First-principles data

At the B3LYP-D4/C-PCM level, TS1 for aqueous H2O2 oxidation of the Ge-Si bond in the SiGe cluster GeH2(SiH3)-SiH3 (2 further explicit waters, etchant at 1 mol/L, multistep oxidation; at this point: Si-O forms and 2 H transfers) shows a d(Ge–Si) for the bond to the leaving group of 2.417 Å and a magnitude of the unstable-mode frequency of 138 1/cm.
According to B3LYP-D4/C-PCM, the second transition state in the aqueous oxidation of the Ge-Si bond of GeH(SiH3)2-SiH3 (a cluster model of SiGe) by H2O2 with F⁻ (3 further explicit waters, etchant at 1 mol/L, its parts already together, multistep oxidation; at this point: Ge-O forms, Si-O forms, Ge-Si breaks, O-O breaks and H transfer) has a d(Ge–Si) for the bond to the leaving group of 3.377 Å, a magnitude of the unstable-mode frequency of 506 1/cm, an incipient Ge–O bond length of 2.603 Å and a ∠(incoming group···central atom–leaving group) of 74 °.